freestanding (001)-oriented film of TiO2 in the α-PbO2 structure (Pbcn, 3 cation layers thick), Miller indices referred to a 4.5 × 5.5 × 4.9 Å cell, clean surface by r2SCAN+rVV10 (remark: not checked against measurements) → separation of cation layers 1 and 2 (layer 1 outermost, mean of the two faces) 2.404 Å
otherwise H-covered Si(001)-2×1, reaction C2H5* → H* + C2H4(g) (β-hydride elimination; the group's β H atom goes to the Si atom that bore the alkyl) at the two atoms of one dimer (Si-C2H5 and Si-H), 2.36 nm² cell by transition-state theory on HSE06-D3(BJ)//r2SCAN+rVV10 (remark: not checked against measurements) → log₁₀ of the first-order rate constant for barrier crossing at 400 °C, in s⁻¹ -13.0, log₁₀ of the first-order rate constant for barrier crossing at 600 °C, in s⁻¹ -6.9, log₁₀ of the first-order rate constant for barrier crossing at 800 °C, in s⁻¹ -3.1, log₁₀ of the first-order rate constant for barrier crossing at 1000 °C, in s⁻¹ -0.5
the reaction MoF6* → MoF5* + F* on Mo(110) precovered with 5.3 CH3 per nm², 1.12 nm² cell by optB88-vdW//rev-vdW-DF2 (remark: the same calculation in rev-vdW-DF2 missed its lab check on clean surfaces' barriers; the barrier may be too high, as the path starts above the reactants' lowest state; it binds differently on the clean surface; the clean surface's value is doubtful) → ΔΔE_TS (covered − clean, each vs. gas phase) -0.21 eV
the asymmetric 19.1° tilt grain boundary about [0001], (2 -3 1 0)/(1 -1 0 0) in hcp Ru by DFT-r2SCAN → excess volume per unit interface area 0.30 Å, nearest-neighbor Ru-Ru distance (shortest) 2.35 Å
O vacancy near the interface of Hf0.5Zr0.5O2/SiO2 on the Si(001) substrate, 1.7 Å into the amorphous SiO2 from interface 3, the second interface of SiO2 with Hf0.5Zr0.5O2, at a site bonded to 2 Si by DFT-r2SCAN (remark: one site in one model; shallow levels aren't counted) → thermodynamically stable charge state across the entire band gap of Si 0.00 e
o-HfO2 (#29), C_O-C_O, minimum-energy configuration at every charge state by DFT-HSE06 (remark: not checked against measurements) → ε(+1/0) − Ev 3.47 eV, pressure coefficient of ε(+1/0) − EV -4 meV/GPa, rate of change with pressure of EC − ET for the (+1/0) level 13 meV/GPa
amorphous In-Ga-Zn oxide (In:Ga:Zn = 5:1:3), O atom (neighbours Zn at 1.94 Å (which has 4 O), In at 2.16 Å (6 O), In at 2.17 Å (6 O), In at 2.23 Å (6 O)), defect-free, quenched sample 4, 1 eV broadening, energy scale calibrated to ZnO's measured peak by r2SCAN with half a core hole (remark: not checked against measurements; a learned potential made the glass) → peak absorption cross section at the oxygen K edge (1st peak out of 3) 1.27 Mb, peak absorption cross section at the oxygen K edge (2nd peak out of 3) 1.32 Mb, σ_peak (O K-edge XAS, peak 3 of 3) 0.30 Mb
isolated neutral Pd–Ta atom pair, lowest-energy electronic solution found, vs. two non-interacting atoms by scalar-relativistic PBE0 (remark: not checked against measurements) → interatomic potential at 0.4 Å 7568.0 eV, interatomic potential at 0.45 Å 5240.5 eV, interatomic potential at 0.5 Å 3687.1 eV, interatomic potential at 0.6 Å 1971.1 eV, interatomic potential at 0.7 Å 1121.8 eV, interatomic potential at 0.8 Å 651.2 eV
surface reaction CH2CHCHC_ads → CHCHCHC_ads + H_ads on NiAl(110), Al/Ni termination by harmonic transition-state theory on rev-vdW-DF2 (remark: this method missed its lab check on barriers) → log10 of the rate constant of the forward reaction in s⁻¹ at 200 °C 7.7, log10 of the rate constant of the forward reaction in s⁻¹ at 300 °C 8.4, log10 of the rate constant of the forward reaction in s⁻¹ at 400 °C 8.9, log10(k_rev/s⁻¹) at 300 °C, per site at unit coverages 8.2
Rh2Si (#62), (010) surface, axes: 5.5 × 3.9 × 7.4 Å by rev-vdW-DF2 (remark: not checked against measurements) → work function 5.07 eV
an As dangling bond (backed by one Al, one Ga and one In) near the interface of Al2O3 on As-terminated In0.5Ga0.5As(001), 1.1 Å into the In0.5Ga0.5As from interface 1, the upper As-terminated (001) face of In0.5Ga0.5As against Al2O3, total charge 0, reaction: among the atoms of As• + H2O, a step that breaks O-H and forms As-H by r2SCAN+rVV10 (remark: one path at one site in one model; a more direct path may be much lower; may include a change elsewhere in the stack; not checked against measurements) → relative energy of the transition state (zero: separated neutral dangling bond and H2O gas molecule) -0.44 eV
cuprite (Cu2O), point defect As_O by r2SCAN with HSE06 band edges (remark: a further charge may be stable; this method missed its lab check) → maximum stable charge state 0.00 e, lowest charge state that is stable -1 e
α-cristobalite SiO2(101) surface with 4.9 single silanols/nm², etch step (*O)GeF3 + HCl(g) → *OH + GeClF3(g) (HCl breaking the last Ge-O back bond; once the site has reacted with 2 HF; Ge in place of the reacting Si atom; the site also has a dative bond to *OH), simulation cell of 1.63 nm² by HSE06-D3(BJ)//r2SCAN+rVV10 with a CCSD(T) cluster correction (remark: not checked against measurements; a better way to the gas may need less) → E_des of the gaseous product 0.50 eV
gas-phase reaction SiI3CH2CHCH2 → SiI2CHCHCH2 + HI by transition-state theory on r2SCAN-D4//PBE0-D3(BJ) with Lindemann falloff (remark: the same calculation in ωB97M-V missed its lab check on main-group rates; the saddle lies below the separated products) → base-10 logarithm of the reaction rate constant in s⁻¹ at 300 °C in N2 at 100 Pa -10.0
amorphous multicomponent oxide with In, Ga and Zn cations in a mole ratio of 4:1:1, O atom (bonded to 2 In and 1 Ga; 3.33 Å from the defect) at an O vacancy (charge +2; the missing O was bonded to 3 In and 1 Ga; nearest metals Ga at 2.1 Å, In at 2.5 Å, In at 2.5 Å, In at 2.6 Å and Zn at 2.8 Å) by DFT-r2SCAN (remark: such values missed their lab check; a learned potential made the glass) → ¹⁷O quadrupole coupling C_Q (eQV_zz/h) -3.06 MHz, quadrupolar asymmetry parameter ηQ 0.57
gaseous YBr2(NH2), name: amidodibromoyttrium by binary-encounter-Bethe (BEB) theory on Hartree-Fock orbitals with an ωB97M-V threshold (remark: not checked against measurements; Hartree-Fock's electronic state may differ from DFT's) → total electron-impact ionization cross section Q_ion(70 eV) 14.7 Å², total electron-impact ionization cross section Q_ion(100 eV) 13.9 Å², total electron-impact ionization cross section Q_ion(200 eV) 10.6 Å², total electron-impact ionization cross section Q_ion(500 eV) 6.07 Å², total electron-impact ionization cross section Q_ion(1000 eV) 3.63 Å²
oxidation in water of the germanium–hydrogen bond of Ge(GeH3)F2-H, a cluster representing germanium, by H2O2, 1 M etchant, +3 explicit H2O, multi-step oxidation by ωB97M-V/SMD//B3LYP-D4 (remark: this method missed its lab check) → Gibbs free energy of association of the separated reactants into the reactant complex at 25 °C 24.1 kJ/mol, ΔG(INT) vs. separated reactants (adduct, 25 °C) 50.0 kJ/mol, ΔG of the product complex vs. separated reactants (25 °C) -365.0 kJ/mol
β-Ga2O3 (C2/m) containing Zr_Ga defects at 9.5×10²⁰ cm⁻³ (2.5% of all Ga sites), neutral impurity under periodic boundary conditions, site surrounded by 6 O, cell held at the undoped r2SCAN lattice, without spin-orbit coupling by HSE06 on r2SCAN geometries (remark: not checked against measurements) → shift of the valence band maximum on doping, referenced to the host atomic cores -0.039 eV, spectral weight retained by the valence band edge 96 %, proportion of the VBM wavefunction residing on Zr 0.0 %, CBM shift upon doping, with host-core alignment -0.058 eV, Bloch spectral weight of the CB edge 97 %, proportion of the CBM wavefunction residing on Zr 0.5 %
reaction Si3H8* → SiH3SiH2SiH2* + H* on Si-terminated ZrSi2(021) (axes c < a < b) by harmonic transition-state theory on RPBE//rev-vdW-DF2 (remark: a pose with a barely broken bond is lower; the reactant is unbound in this method, so this means little) → log10 of the rate constant of the forward reaction in s⁻¹ at 200 °C 10.8, log10 of the rate constant of the forward reaction in s⁻¹ at 300 °C 11.2, log10 of the rate constant of the forward reaction in s⁻¹ at 400 °C 11.4
amorphous multicomponent oxide with In, Ga and Zn cations in a mole ratio of 2:1:1, O atom (bonded to 3 In; to 4 In without the defect; 2.98 Å from the defect) at an O vacancy (charge +2; the missing O was bonded to 3 In and 1 Zn; nearest metals Zn at 2.1 Å, In at 2.2 Å, In at 2.8 Å, In at 2.9 Å and Ga at 3.1 Å) by LAK on r2SCAN geometries (remark: such values missed their lab check; a learned potential made the glass; includes a lasting rearrangement of the glass) → ¹⁷O quadrupole coupling C_Q (eQV_zz/h) 5.29 MHz
a-InGaZnO4 (cooling rate 3 K/ps), 24 Zn atoms, defect-free, melt-quenched sample 2 by LAK on r2SCAN geometries (remark: such values missed their lab check; a learned potential made the glass) → average magnitude of the ⁶⁷Zn quadrupole coupling constant C_Q over all Zn atoms 20.9 MHz, mean absolute value of C_Q (e²qQ/h) for ⁶⁷Zn in the 20 ZnO4 polyhedra 20.4 MHz, mean absolute value of C_Q (e²qQ/h) for ⁶⁷Zn in the 4 ZnO5 polyhedra 23.8 MHz
SiH3Cl adsorbed on the clean Cu(111) surface, coverage 1.14 per nm², reacted: split into SiH2Cl (on Cu) and H (on Cu), 1 Si-H bond opened by vdW-DF2 (remark: the same calculation in r2SCAN+rVV10 missed its lab check; other products may be lower) → energy change on reactive adsorption of the gas-phase molecule (negative if exothermic) 0.04 eV
H atom transfer from adsorbed CNH2 to the Al-terminated θ-CuAl2(001) surface, leaving CNH* by rev-vdW-DF2 (remark: this method missed its lab check) → ETS − EIS, with the adsorbed reactant as initial state 1.18 eV
Al(CH3)3 on a clean W(110) slab, non-dissociative adsorption, θ = 0.88 nm⁻² by vdW-DF2 (remark: the same calculation in r2SCAN+rVV10 missed its lab check; counts from the monomer, though the vapour can be largely dimers; at best metastable, as a reacted form is lower in r2SCAN+rVV10) → adsorbate binding energy Eb (more negative = stronger binding) -0.82 eV
OAc⁻ formation from Co(OAc)2 by gas-phase DEA with loss of neutral Co(OAc) by PBE0-D3(BJ)//ωB97X-D3(BJ) (remark: not checked against measurements) → thermochemical threshold at 0 K 1.72 eV
gaseous Pd(CO), name: carbonylpalladium by ωB97X-D3(BJ) → harm. freq. (mode 1/4, ascending) 261 cm-1, harm. freq. (mode 2/4, ascending) 263 cm-1, harm. freq. (mode 3/4, ascending) 455 cm-1, harm. freq. (mode 4/4, ascending) 2158 cm-1
HCl/hydroxylated β-Ga2O3(010) (HCl coverage 2.9 nm⁻², initial terminal OH 5.8 nm⁻², initial bridging OH 5.8 nm⁻²), surface area of 1.37 nm² per cell by r2SCAN+rVV10 → ⟨q_Bader⟩, added Cl, CN_Ga = 1 -0.66 e, mean Cl-Ga bond length for added Cl bonded to 1 Ga 2.273 Å
amorphous Al2O3 between Mo(110) electrodes with 6.2 more O per nm², O atom (bonded to 1 Al at 1.81 Å and 2 Mo at 1.97 to 2.06 Å; 2.5 Å from the defect's centre; 1.3 Å outside the electrode's outer plane) at a Mo vacancy (0.3 Å outside the electrode's outer plane) in a stack by PBEsol ΔSCF on r2SCAN geometries (remark: atoms' shifts narrowly missed their lab check; one small model of the interface; the stack has a lower, rebuilt form; the oxide's binding energies are probably too high) → BE(O 1s) from the Fermi level after calibration against a single measured line 530.37 eV
Ga,F-codoped monoclinic ZrO2 (P21/c) with Ga on 3.12% of cation sites and F on 1.56% of anion sites, zero external stress, random alloy modelled by one Zr31GaO63F SQS by DFT (LDA) → εr^S (static, mean) 19.2, minimum principal value of the static relative permittivity tensor at fixed strain 15.8, intermediate principal value of the clamped static dielectric tensor 20.2, largest eigenvalue of the static dielectric tensor at fixed strain 21.7
C at the coincidence boundary between Cu (001) and TiN (001), one impurity atom per 0.83 nm², near-coincidence match of 13:9 surface cells, in-plane rotation 33.7°, misfit accommodated by straining TiN 1.5% and 1.5% by DFT-PBEsol (remark: not checked against measurements; an idealized interface, with no sites tried inside the TiN) → energy change on moving the solute from an interstitial site in bulk Cu to the most stable segregation site -1.26 eV
process MoOClI(g) + e⁻ → MoClI(g) + O⁺(g) + 2e⁻ by ωB97M-V//ωB97X-D3(BJ) (remark: not checked against measurements) → thermochemical threshold at 0 K 20.26 eV
the gas-phase dissociation BiS⁻ → Bi + S⁻ by ωB97M-V//ωB97X-D3(BJ) (remark: not checked against measurements) → energy change on dissociation at 0 K 2.79 eV